DFT results

At the GGA-PBE level, the (11-20) facet of trigonal BaAlSiH (#156) (8.6 Å thick) shows an ionization potential of 3.79 eV.

In the lab, bulk Ta2N (hexagonal, P63/mmc) shows a band gap of 0 eV (metallic, no gap). According to r²SCAN, the (10-10) facet of trigonal tantalum nitride Ta2N (#164) (10.8 Å thick) has a computed energy band gap of 0.00 eV.

According to r²SCAN, monoclinic scandium indium oxide Sc5InO9 (#8) (remark: doubtful: it includes the strain energy of another functional's geometry) has an enthalpy of formation of -3.45 eV/atom.

According to rSCAN, hexagonal Na3P has a computed maximum gap around the Fermi energy of 0.902 eV and a computed highest occupied to lowest unoccupied eigenvalue gap of 0.902 eV.

According to GGA-PBEsol, the (11-20) facet of trigonal ordered Mg0.5Zn0.5O (#156) (6.5 Å thick) has a surface energy γ of 1.22 J m⁻².

According to HSE06@PBE, the (100) facet of tetragonal gallium aluminum arsenide GaAl2As3 (#119) (8.0 Å thick) has a computed direct band gap of 2.284 eV.

At the vdW-DF-C09 level, a neutral Cu vacancy in fluorite-type Al2Cu (Fm-3m) (24-atom cell) shows a DOS near EF (about ±0.4 eV) of 0.299 states/eV per atom.

According to rev-vdW-DF2, a sheet of monoclinic AlPN2 (#12) (2 layers thick) has an E_vac − E_CBM of 4.44 eV.

According to PET-OMat-S (machine-learned potential), Y substituting for Ce in tetragonal cerium cobalt silicide CeCo2Si2 (#139) (1/5 substitution) has a substitutional energy of -0.33 eV.

At the PET-OMat-S (machine-learned potential) level, cubic tin lead sulfide Sn3PbS4 (#221) shows an incompressibility of 55 GPa.

At the GGA-PBE level, Sr2HfZrO6 (R3m) shows a directional harmonic mean hole mass ⟨1/mh*⟩⁻¹ of 1.348 m_0 and a Γ-point frequency of the computational cell's topmost phonon branch of 829.2 cm-1.

When bulk MgSiN2 (Pna21) is measured, the band gap is 5.6 eV (X-ray emission and absorption). At the GGA-PBEsol level, the (100) surface of orthorhombic MgSiN2 (Pna21) (10.6 Å film) shows a computed energy band gap of 2.22 eV.

At the GGA-PBE level, Zn substituting for Pt in PtPdSi2 (Pmn21) (12.5% Zn) shows a DOS near EF (about ±0.4 eV) of 0.278 states/eV per atom.

According to MACE-MPA-0 (machine-learned potential), trigonal Ga3PAsSb (#156) has a cell volume per atom of 24.6 Å^3/atom.

At the LDA (VWN) level, L12 AuAg3 shows a DOS near EF (about ±0.2 eV) of 0.262 states/eV per atom.

Experimentally, Y2O3 (Ia-3) has an electron affinity of 1.84 eV. At the r²SCAN level, the (0001) facet of A-type Y2O3 (#164) (11.8 Å thick) shows an E_vac − E_CBM of 1.91 eV.

According to GGA-PBE, neutral Cu at an interstitial site in trigonal barium strontium oxide Ba2SrO3 (#164) (24-atom supercell, referenced to the pure elements) has an energy of formation of 3.73 eV.

At the RPBE level, orthorhombic RuSeTe (#31) shows a computed energy band gap of 0.49 eV.

According to EAM (force field), hexagonal Ti-W-Co compound TiWCo4 (#187) has a C44 of 52.04 GPa.

At the GGA-PBE level, a (010) film of ZrSi (about 8 Å thick, with C for the outermost Si) shows a DOS near EF (about ±0.2 eV) of 0.393 states/eV per atom.

According to GGA-PBE, the (110) facet of CsCl-type CoFe (15.8 Å thick) has a DOS near EF (about ±0.2 eV) of 0.593 states/eV per atom, a spin polarization ratio near the Fermi energy of -53.47 % and a maximum spin magnetic moment on a single atom of 2.916 μB.

At the PBE+D3(BJ) level, a neutral S interstitial in HfZrS4 (P-3m1) (36-atom cell, from the pure elements) shows an energy of formation of 1.20 eV.

At the WC level, the (11-20) facet of trigonal CaBe2CS (#156) (5.1 Å thick) shows an E_vac − E_CBM of 1.90 eV.

According to r2SCAN+rVV10, Sn2Pt2S2SbSe5 (Cm) (far pair) has a DOS near EF (about ±0.4 eV) of 0.244 states/eV per atom.